Computed values

Q: What does HSE06 (on a learned potential's structures, which DFT didn't relax again where its forces were small, with any size correction from that potential's own relaxations, and in HSE06's lattice) give for Ga1 Ge1 O3 [P-31m]?
A: The migration barrier for interstitial Cu along the easiest path, by HSE06 is 0.226 eV.

Q: What does HSE06 (on a learned potential's structures, which DFT didn't relax again where its forces were small, with any size correction from that potential's own relaxations, and in HSE06's lattice) give for Ba1 O8 V3 [P2_1/m]?
A: The migration barrier for interstitial Cu along the easiest path, by HSE06 is 0.75 eV.

Task: estimate the HSE06 (on a learned potential's structures, which DFT didn't relax again where its forces were small, with any size correction from that potential's own relaxations, and in HSE06's lattice) result for ordered BaZr0.25Ti0.75O3 [I4mm].
Answer: migration barrier for interstitial Cu along the easiest path, by HSE06 0.698 eV

Q: What does HSE06 (on a learned potential's structures, which DFT didn't relax again where its forces were small, with any size correction from that potential's own relaxations, and in HSE06's lattice) give for tetragonal zircon BiVO4 [I41/amd]?
A: The migration barrier for interstitial Cu along the easiest path, by HSE06 is 0.036 eV.

Q: What does HSE06 (on a learned potential's structures, which DFT didn't relax again where its forces were small, with any size correction from that potential's own relaxations, and in HSE06's lattice) give for Ge1 O4 Ti1 [Cmmm] (remark: here with no correction for the supercell's size)?
A: The migration barrier for interstitial Cu along the easiest path, by HSE06 is 0.209 eV.

Q: What does HSE06 (on a learned potential's structures, which DFT didn't relax again where its forces were small, with any size correction from that potential's own relaxations, and in HSE06's lattice) give for brownmillerite Sr2In2O5 [Ima2] (remark: here with no correction for the supercell's size)?
A: The migration barrier for interstitial Cu along the easiest path, by HSE06 is 0.376 eV.

Q: What does HSE06 (on a learned potential's structures, which DFT didn't relax again where its forces were small, with any size correction from that potential's own relaxations, and in HSE06's lattice) give for Ba1 N2 Zr1 [P4/nmm]?
A: The migration barrier for interstitial Cu along the easiest path, by HSE06 is 1.181 eV.

Q: What does a search for hops corrected in HSE06 (with a learned potential, which alone relaxed some or all structures) give for rutile HfO2 [P42/mnm] (ion: Cu, by: interstitial, directions: 1)?
A: The migration barrier for interstitial Cu along the easiest path, by HSE06 is 0.14 eV.

Q: What does HSE06 (on a learned potential's structures, which DFT didn't relax again where its forces were small, with any size correction from that potential's own relaxations, and in HSE06's lattice) give for double perovskite Ba2InNbO6?
A: The migration barrier for interstitial Cu along the easiest path, by HSE06 is 1.178 eV.

Task: estimate the a search for hops corrected in HSE06 (with a learned potential, which alone relaxed some or all structures) result for H-type La2Si2O7.
Answer: migration barrier for interstitial Cu along the easiest path, by HSE06 0.753 eV

Q: What does HSE06 (on a learned potential's structures, which DFT didn't relax again where its forces were small, with any size correction from that potential's own relaxations, and in HSE06's lattice) give for O6 Te1 V2 [P4_2/mnm]?
A: The migration barrier for interstitial Cu along the easiest path, by HSE06 is 1.396 eV.

Task: estimate the a search for hops corrected in HSE06 (with a learned potential, which alone relaxed some or all structures) result for O13 Ti8 [R-3] (ion: Cu, by: interstitial, directions: 1).
Answer: migration barrier for interstitial Cu along the easiest path, by HSE06 0.83 eV

Q: What does HSE06 (on a learned potential's structures, which DFT didn't relax again where its forces were small, with any size correction from that potential's own relaxations, and in HSE06's lattice) give for Mn1 Ni1 O4 Si1 [Pnma] (remark: here with no correction for the supercell's size)?
A: The migration barrier for interstitial Cu along the easiest path, by HSE06 is 0.668 eV.

Task: estimate the HSE06 (on a learned potential's structures, which DFT didn't relax again where its forces were small, with any size correction from that potential's own relaxations, and in HSE06's lattice) result for CoTi2O5 [Cmcm].
Answer: migration barrier for interstitial Cu along the easiest path, by HSE06 1.033 eV

Q: What does a search for hops corrected in HSE06 (with a learned potential, which alone relaxed some or all structures) give for SiO2 [Fd-3m]?
A: The migration barrier for interstitial Cu along the easiest path, by HSE06 is 0.489 eV.

Q: What does a search for hops corrected in HSE06 (with a learned potential, which alone relaxed some or all structures) give for InAlO3 [P63/mmc]?
A: The migration barrier for interstitial Cu along the easiest path, by HSE06 is 3.119 eV.

Q: What does HSE06 (on a learned potential's structures, which DFT didn't relax again where its forces were small, with any size correction from that potential's own relaxations, and in HSE06's lattice) give for Cr1 O6 Sc3 [R-3]?
A: The migration barrier for interstitial Cu along the easiest path, by HSE06 is 1.295 eV.

Q: What does HSE06 (on a learned potential's structures, which DFT didn't relax again where its forces were small, with any size correction from that potential's own relaxations, and in HSE06's lattice) give for CaLaFeSnO6 [Pc]?
A: The migration barrier for interstitial Cu along the easiest path, by HSE06 is 0.879 eV.

Task: estimate the HSE06 (on a learned potential's structures, which DFT didn't relax again where its forces were small, with any size correction from that potential's own relaxations, and in HSE06's lattice) result for O8 Si2 V3 [Cmce].
Answer: migration barrier for interstitial Cu along the easiest path, by HSE06 1.30 eV

Task: estimate the HSE06 (on a learned potential's structures, which DFT didn't relax again where its forces were small, with any size correction from that potential's own relaxations, and in HSE06's lattice) result for Ba2 Co1 O5 Y1 [P2_1/c] (remark: here with no correction for the supercell's size).
Answer: migration barrier for interstitial Cu along the easiest path, by HSE06 1.163 eV

Task: estimate the a search for hops corrected in HSE06 (with a learned potential, which alone relaxed some or all structures) result for O9 Si4 Sr1 [P321] (remark: here with no correction for the supercell's size).
Answer: migration barrier for interstitial Cu along the easiest path, by HSE06 1.175 eV

Task: estimate the a search for hops corrected in HSE06 (with a learned potential, which alone relaxed some or all structures) result for N3 Sr2 Ta1 [C2/c].
Answer: migration barrier for interstitial Cu along the easiest path, by HSE06 1.222 eV

Q: What does a search for hops corrected in HSE06 (with a learned potential, which alone relaxed some or all structures) give for Sr2Nb2O7 [Cmc21]?
A: The migration barrier for interstitial Cu along the easiest path, by HSE06 is 0.115 eV.

Task: estimate the a search for hops corrected in HSE06 (with a learned potential, which alone relaxed some or all structures) result for M'-LuTaO4 [P2/c].
Answer: migration barrier for interstitial Cu along the easiest path, by HSE06 0.753 eV

Task: estimate the a search for hops corrected in HSE06 (with a learned potential, which alone relaxed some or all structures) result for Fe1 La3 O6 [Cmc2_1].
Answer: migration barrier for interstitial Cu along the easiest path, by HSE06 0.239 eV

Task: estimate the a search for hops corrected in HSE06 (with a learned potential, which alone relaxed some or all structures) result for Nb1 O6 Ti1 Y1 [P2_1/c].
Answer: migration barrier for interstitial Cu along the easiest path, by HSE06 0.746 eV

Q: What does HSE06 (on a learned potential's structures, which DFT didn't relax again where its forces were small, with any size correction from that potential's own relaxations, and in HSE06's lattice) give for O4 Pt1 V1 [I4_1md]?
A: The migration barrier for interstitial Cu along the easiest path, by HSE06 is 0.25 eV.

Q: What does HSE06 (on a learned potential's structures, which DFT didn't relax again where its forces were small, with any size correction from that potential's own relaxations, and in HSE06's lattice) give for SnV4O12 [C2]?
A: The migration barrier for interstitial Cu along the easiest path, by HSE06 is 0.944 eV.

Task: estimate the HSE06 (on a learned potential's structures, which DFT didn't relax again where its forces were small, with any size correction from that potential's own relaxations, and in HSE06's lattice) result for GaOF [Pnma] (ion: Cu, by: interstitial, directions: 1).
Answer: migration barrier for interstitial Cu along the easiest path, by HSE06 0.12 eV

Q: What does HSE06 (on a learned potential's structures, which DFT didn't relax again where its forces were small, with any size correction from that potential's own relaxations, and in HSE06's lattice) give for Al2 Ga4 O9 [C2/m] (ion: Cu, by: interstitial, directions: 1)?
A: The migration barrier for interstitial Cu along the easiest path, by HSE06 is 0.281 eV.

Q: What does a search for hops corrected in HSE06 (with a learned potential, which alone relaxed some or all structures) give for double perovskite Nd2NiMnO6?
A: The migration barrier for interstitial Cu along the easiest path, by HSE06 is 0.638 eV.

Task: estimate the a search for hops corrected in HSE06 (with a learned potential, which alone relaxed some or all structures) result for KSi2N3 [Cmc21].
Answer: migration barrier for interstitial Cu along the easiest path, by HSE06 1.018 eV